DFT results

Crystal & Space group & System & Theory & Remark & Formation energy E$_f$ [eV] \\
\hline
indium gallium aluminum nitride InGaAlN$_3$ & Cm & neutral In-on-Ga antisite (site 1 of 2), 36-atom supercell, elemental reference states & GGA-PBE & - & 1.18 \\
niobium tungsten molybdenum selenide NbW$_2$MoSe$_8$ & Pmm2 & neutral Se-on-W antisite (site 1 of 2), 24-atom supercell, elemental reference states & GGA-PBE & doubtful: it includes the strain energy of another functional's geometry & 4.62 \\
magnesium zinc oxide MgZnO$_2$ & P3m1 & neutral Mg-on-Zn antisite, 36-atom supercell, elemental reference states & GGA-PBE & doubtful: it includes the strain energy of another functional's geometry & -2.10 \\
ferroelectric orthorhombic ZrO$_2$ & - & neutral O vacancy (4-fold site), 24-atom host supercell, O-rich regime & r²SCAN & doubtful: it includes the strain energy of another functional's geometry & 6.35 \\
Ca$_3$Cu$_2$O$_4$Cl$_2$ & I4/mmm & neutral O vacancy, 44-atom supercell, elemental reference states & LDA & doubtful: it includes the strain energy of another functional's geometry & 3.01 \\
scandium zinc gallium oxide ScZnGaO$_4$ & R3m & neutral O vacancy (next to 1 Ga and 3 Sc), 28-atom supercell, elemental reference states & GGA-PBE & doubtful: it includes the strain energy of another functional's geometry & 4.67 \\
zincite (ZnO) & - & neutral Zn vacancy, 36-atom host supercell, Zn-rich regime & r²SCAN & doubtful: it includes the strain energy of another functional's geometry & 6.02 \\
SrCuSb & P63/mmc & neutral Cu vacancy, 24-atom cell, from the pure elements & GGA-PBEsol & - & 0.28 \\
cadmium tin antimonide CdSnSb$_2$ & P3m1 & neutral Sb vacancy (next to 3 Cd and 1 Sn), 36-atom supercell, elemental reference states & GGA-PBEsol & - & 0.90 \\
zirconium titanium silicide ZrTiSi$_2$ & Pmc2$_1$ & neutral Zr vacancy, 32-atom supercell, elemental reference states & PET-MAD-S 1.6 (machine-learned potential) & - & 3.58 \\
HfSeTe & - & neutral Te vacancy in a sheet, under +2% of biaxial strain in its plane, 36-atom cell, from the pure elements & GGA-PBEsol & - & 2.22 \\
PbCdSSe & R3m & neutral S self-interstitial, 28-atom supercell, elemental reference states & SCAN & doubtful: it includes the strain energy of another functional's geometry & 1.15 \\